Simulation summary

| Crystal | Case | Method | Remark | Result |
|---|---|---|---|---|
| a-SiO₂ (4.1 OH/nm²) | MoOF4 adsorbed on a full inhibitor layer of bis(dimethylamino)dimethylsilane (bound by SiMe2(NMe2)2 + H* → SiC4H12N* + C2H7N; 2.1 per nm²), 1.45 nm² cell, gas at 10 Pa | transition-state theory on optB88-vdW//r2SCAN+rVV10 | not checked against measurements; one patch of a glass that a learned potential made; the slab has a lower form; with estimated vibrations | common logarithm of the fraction of sites occupied by the intact molecule at equilibrium at 400 °C, disregarding reactions -6.1 |
| an isolated pair of neutral Ru and Ag atoms | lowest electronic state found, classical scattering by the repulsive part of the potential, by centre-of-mass energy | scalar-relativistic Hartree-Fock | not checked against measurements | diffusion cross section at 100 eV 5.00 Å²; diffusion cross section at 300 eV 3.15 Å²; diffusion cross section at 1000 eV 1.82 Å²; diffusion cross section at 3000 eV 1.01 Å² |